DFT results

Task: estimate the PBEsol result for the band of the symmetric B-H stretch of BH2 bonded to Si (one mode per cell) at the reacting site after the step BH3(g) → BH2* + H* (at an adatom and the nearest rest atom (bare Si and bare Si)) on clean Si(111)-2×2 with adatoms (lateral cell size 1.5 nm²) (remark: the product may have lower forms).
Answer: mean length of the stretching bonds 1.207 Å